[r2SCAN] tetragonal FeCo3Ni3 [I4mm]: calculated E_gap = 0.0 eV
[HSE06] Sn2MnSe3S3 [Cm], +1.5% biaxial strain in the (001) plane: largest atomic spin magnetic moment = 3.748 Bohr magnetons
[LDA+U] trigonal PbMnWO6 [P312], parallel spins: largest atomic spin magnetic moment = 2.670 Bohr magnetons
[LDA] MgMn2O4 [R3m] (remark: not the ground state): density of states within about 0.4 eV of the Fermi energy = 0.579 states/eV per atom, spin polarization near E_F = -24.11 %, largest atomic spin magnetic moment = 4.193 Bohr magnetons
[r2SCAN] trigonal ordered W0.5Mo0.5Co4Al [P3m1] (remark: doubtful): bulk modulus K = 194 GPa
[HSE06] tetragonal RhCo3Ni2Al6 [I4/mmm]: calculated E_gap = 0.0 eV
[r²SCAN+D3(BJ)] rhombohedral C3I3P3 [R-3c], at p = 3 GPa: cell volume per atom = 23 Å3/atom
[N12] tetragonal CoCu3Pt4 [P4/mmm]: magnetic moment = 0.3 Bohr magnetons per atom
[r2SCAN] cubic Sc4NiPt3Cu4Sn4 [P-43m], (001)-plane biaxial strain: +2%: cell volume per atom = 17 Å3/atom
[BEEF-vdW] B2 MnRh: formation energy per atom = -0.2 eV per atom
[r2SCAN] Mg2CdZnS4 [P3m1], +2.4% biaxial strain in the (0001) plane: cell volume per atom = 23 Å3/atom
[SCAN] cubic Cs3ReH6 [Fm-3m]: density of states within about 0.2 eV of the Fermi energy = 0.634 states/eV per atom, spin polarization near E_F = -100 %, largest atomic spin magnetic moment = 1.898 Bohr magnetons
[HSE12s] In2Cu3 [R-3m]: calculated E_gap = 0.0 eV
[GFN1-xTB (tight binding)] monoclinic ordered Sn0.2Si0.8C [Cm] (remark: doubtful): harmonic mean of the directional hole effective masses = 0.936 m_e
[r2SCAN] Sn5S3Te2 [Immm]: formation energy per atom = -0.3 eV per atom
[AM05] tetragonal Li4OBr2 [I4/mmm], (110)-plane biaxial strain: +2%: electron effective mass m* = 0.41 m_e